Computed values

Q: What does r2SCAN give for ZrCo4Zn [F-43m]?
A: The avg. Bader vol. (Zr) is 13.1 Å³, the avg. Bader vol. (Co) is 12.9 Å³ and the avg. Bader vol. (Zn) is 13.3 Å³.

Task: estimate the r²SCAN+rVV10 result for YScC [C2/m].
Answer: avg. Bader vol. (Y) 19.9 Å³, avg. Bader vol. (Sc) 17.5 Å³ and avg. Bader vol. (C) 20.4 Å³